Computed values

When Mg2STe (R3m) ((0001) biaxial strain, ε = +4.5%) is calculated with PET-MAD-S 1.6 (machine-learned potential), the mean phonon thermal conductivity κ_ph at a temperature of 300 K is 8.315 W/(m K), the basal-plane (⊥ c) lattice thermal conductivity at T = 300 K is 8.776 W/(m K), the c-axis lattice thermal conductivity at 300 K is 7.394 W/(m K) and the isotropic average of the lattice thermal conductivity tensor at 300 K in the absence of isotopic disorder is 8.727 W/(m K).

When Zn2NaRbAs2 (P-3m1) is calculated with DFT (r2SCAN), the mean phonon thermal conductivity κ_ph at a temperature of 300 K is 2.755 W/(m K), the basal-plane (⊥ c) lattice thermal conductivity at T = 300 K is 3.681 W/(m K), the c-axis lattice thermal conductivity at 300 K is 0.902 W/(m K) and the isotropic average of the lattice thermal conductivity tensor at 300 K in the absence of isotopic disorder is 2.791 W/(m K).